- In3SnBi [C2/m], (110) surface, 8.3 Å film: HSE12s+SOC computed band gap 0.00 eV
- orthorhombic ordered Zr<sub>0.5</sub>Ti<sub>1.5</sub>N [Amm2], (010) slab, 3.5 Å thick film: DFT-HSE06 computed band gap 0.00 eV
- monoclinic ordered PtS<sub>1.5</sub>Se<sub>0.5</sub> [P2/m], nanosheet, layer count 2: rVV10 computed band gap 0.63 eV
- rhombohedral HgNa<sub>2</sub>K<sub>2</sub>As<sub>2</sub> [R-3m], (11-20) slab, 5.3 Å thick film: HISS computed band gap 1.50 eV
- tetragonal MnSr<sub>2</sub>TeO<sub>6</sub> [I4/m], (100) slab, 11.2 Å thick film: DFT-r2SCAN (remark: not the ground state) computed band gap 0.65 eV
- RhIr<sub>8</sub>, (100)-oriented film, parent-cubic {110} orientation, with a thickness of about 8 Å: DFT-HSE06 computed band gap 0.00 eV
- triclinic ordered InSe<sub>0.25</sub>S<sub>0.75</sub> [P1]: r²SCAN+D3(BJ) computed band gap 1.52 eV
- tetragonal Zr<sub>2</sub>N [I4<sub>1</sub>/amd], (101) slab, 8.1 Å thick film: DFT-PBEsol computed band gap 0.00 eV
- Zr2O [P42/mnm], (001) surface, 8.1 Å film: DFT-r2SCAN computed band gap 0.00 eV
- K2CuNbSe4 [Fddd], (010) surface, 16.7 Å film: DFT-HSE06 computed band gap 1.96 eV
- hexagonal YH<sub>2</sub>Cl [P6/mmm], (11-20) slab, 11.4 Å thick film: DFT-r2SCAN computed band gap 1.72 eV
- tetragonal FeHfScMg [P4mm], (110) slab, 8.6 Å thick film: HSE12+SOC computed band gap 0.00 eV
- trigonal SnAlO<sub>3</sub> [P-31m], (10-10) slab, 8.6 Å thick film: DFT-r2SCAN computed band gap 2.62 eV
- trigonal PtB (platinum monoboride) [P-3m1], (10-10) slab, 8.0 Å thick film: DFT-r2SCAN computed band gap 0.00 eV
- LaTi2Ga4, (100) film, about 14 Å thick (on the ordered crystal's own axes), with Al for the outermost Ga: DFT-HSE06 computed band gap 0.00 eV
- Ga3Al2P2Sb3 [Cm], (010) surface, 6.2 Å film: DFT-HSE06 computed band gap 0.74 eV
- LaZnGa3, (100) film, about 9 Å thick, with In for the outermost Ga: DFT-r2SCAN computed band gap 0.00 eV
- Al<sub>4</sub>Ir<sub>2</sub>Mn, (0001)-oriented film, thickness: approx. 13 Å, indexing: ordered cell, substitution: Sn for outermost Al: DFT-HSE06 computed band gap 0.00 eV
- Li3LaAs2, (10-10) film, about 11 Å thick: PBEsol+D3 computed band gap 0.24 eV
- rhombohedral InZnAuBa [R3m], (11-20) slab, 9.1 Å thick film: DFT-HSE06 computed band gap 0.00 eV
- MgCd2O3 [Cc], (010) surface, 10.4 Å film: DFT-HSE06 computed band gap 2.36 eV
- monoclinic Zn<sub>2</sub>Ca<sub>3</sub>Ge<sub>4</sub> [C2/m]: DFT-PBEsol computed band gap 0.00 eV
- rhombohedral GaIn<sub>2</sub>AgSc<sub>4</sub> [R-3m], (10-10) slab, 7.0 Å thick film: WC computed band gap 0.00 eV
- orthorhombic AlCu<sub>3</sub>Ti<sub>2</sub> [Cmmm]: DFT-r2SCAN computed band gap 0.00 eV
- MgIrZn2 [I4/mmm], (100) surface, 7.6 Å film: HISS+SOC computed band gap 0.00 eV
- tetragonal Cu<sub>2</sub>MgSiSe<sub>4</sub> [I-42m], (100) slab, 8.5 Å thick film: DFT-HSE06 (remark: doubtful: the cells may differ in a second way, such as a distortion that only some of them made, so their differences needn't come from the stated change) computed band gap 1.63 eV
- TaPd2 [Immm], (010) surface, 5.8 Å film: r²SCAN+SOC computed band gap 0.00 eV
- PdAuAl4, (101) film, about 14 Å thick ({111} on the underlying cubic axes): optPBE-vdW computed band gap 0.00 eV
- monoclinic CoFeSb<sub>4</sub> [P2/m], (110) slab, 11.2 Å thick film: DFT-HSE06 computed band gap 0.00 eV
- orthorhombic NiZrGe [Pnma], (100) slab, 9.8 Å thick film: DFT-HSE06 computed band gap 0.00 eV
- monoclinic Ni<sub>3</sub>Ru<sub>4</sub> [C2/m], (001) slab, 22.8 Å thick film: DFT-HSE06 computed band gap 0.00 eV
- orthorhombic ZnAg<sub>2</sub>SiTe<sub>4</sub> [Fmm2]: DFT-HSE06 computed band gap 0.94 eV